HSE06 on r²SCAN geometries run on amorphous indium gallium zinc oxide with an atomic ratio of In:Ga:Zn = 1:3:6, O atom (neighbours Ga at 1.81 Å (which has 3 O), Ga at 1.86 Å (5 O), Zn at 2.00 Å (4 O); 3.15 Å from the defect) at an O vacancy (charge +1; the missing O was bonded to 2 Ga and 1 Zn; nearest metals Ga at 1.6 Å, Ga at 1.8 Å, Zn at 2.5 Å, Ga at 3.4 Å and Zn at 3.5 Å) (remark: not checked against measurements; a learned potential made the glass; this form is never the stable one in HSE06) finished: isotropic hyperfine interaction constant of the ¹⁷O nucleus = -15.6 MHz, smallest-magnitude principal component of the oxygen-17 hyperfine interaction = -3.1 MHz, ¹⁷O hyperfine tensor eigenvalue of second-largest magnitude = -3.4 MHz, largest-magnitude ¹⁷O A-tensor principal component = -40.2 MHz